rhombohedral Be<sub>3</sub>CdSTe<sub>3</sub> (R3m) was studied in MS0, where its harmonic mean of the directional hole effective masses equals 0.345 m₀.
Within DFT (r2SCAN), monoclinic ThAg<sub>2</sub>Rb<sub>2</sub>O<sub>4</sub> (C2/m) is found to have a harmonic mean of the directional hole effective masses of 1.846 m₀.
monoclinic Sc<sub>2</sub>Te<sub>2</sub>Se (Cc) was studied in AM05, where its harmonic mean of the directional hole effective masses equals 0.198 m₀ and its E<sub>mix</sub> (ref. Sc<sub>2</sub>Se<sub>3</sub> and Sc<sub>2</sub>Te<sub>3</sub>, both R-3c) equals 23.95 meV per atom.
trigonal ordered Mg<sub>1.5</sub>Hg<sub>0.5</sub>PbS<sub>3</sub> (P3m1) was studied in DFT (r2SCAN) (remark: doubtful), where its harmonic mean of the directional hole effective masses equals 1.010 m₀.
orthorhombic GaAgSTe (I2<sub>1</sub>2<sub>1</sub>2<sub>1</sub>) was studied in optB88-vdW (remark: doubtful), where its harmonic mean of the directional hole effective masses equals 0.583 m₀.
Within DFT (r2SCAN), tetragonal ordered PbS<sub>0.25</sub>Se<sub>0.5</sub>Te<sub>0.25</sub> (P4mm) is found to have a harmonic mean of the directional hole effective masses of 0.390 m₀.
Within r2SCAN+SOC, tetragonal SnFr<sub>2</sub>Cl<sub>4</sub> (I4/mmm) is found to have a harmonic mean of the directional hole effective masses of 0.224 m₀.
Within vdW-DF3-opt1, rhombohedral NaClF<sub>6</sub> (R-3) is found to have a harmonic mean of the directional hole effective masses of 1.929 m₀.
Within N12, monoclinic ordered Ge<sub>0.5</sub>Sn<sub>0.5</sub>S<sub>0.75</sub>Se<sub>0.25</sub> (Cm) (remark: doubtful) is found to have a harmonic mean of the directional hole effective masses of 0.270 m₀.
KCoTe2 (R3m) was studied in mBEEF (remark: doubtful), where its harmonic mean of the directional hole effective masses equals 0.429 m₀.
Within r2SCAN+D3(BJ), triclinic In<sub>2</sub>MgSe<sub>2</sub>S<sub>2</sub> (P1) is found to have a harmonic mean of the directional hole effective masses of 0.514 m₀.
Within LMBJ, KLiCdS2 (P2/c) (remark: doubtful) is found to have a harmonic mean of the directional hole effective masses of 1.371 m₀.